First-principles data

* Mg1 O2 Zn1 (space group R3m, #160), biaxially strained by -1.2% in the (0001) plane: PET-OMAD-S (machine-learned potential) E_strain 2.687 meV per atom, ⟨σ_∥⟩ (tension positive) -3.013 GPa